{"compound": "ordered Ba0.5Sr0.5Pd2Si", "space_group": "P-6m2", "method": "r2SCAN meta-GGA", "bulk resistivity times mean free path along the axis where the product is largest [×10⁻¹⁶ Ω m²]": 229}
{"compound": "SrAl", "space_group": "Pmmn", "method": "r2SCAN meta-GGA", "bulk resistivity times mean free path along the axis where the product is largest [×10⁻¹⁶ Ω m²]": 78.1, "spin polarisation of the current [%]": 12}